{"compound": "KAgO", "space_group": "I4/mmm", "system": "interstitial O (O_i)", "method": "DFT-HSE06", "ε(-/0) − E_v [eV]": 1.36, "E_c − ε(-/0) [eV]": 1.58}
{"compound": "MgHgSn2As4", "space_group": "I-4", "system": "Li on the Hg site (Li_Hg)", "method": "r2SCAN+rVV10 with HSE06 band edges", "ε(-/0) − E_v [eV]": 0.01, "E_c − ε(-/0) [eV]": 0.44}